1. CrFeLi2O4 in C2/m, #12: r2SCAN+U ΔG(*OH) 1.47 eV, η_OER 0.80 V, ΔG_O* − ΔG_OH* 2.03 eV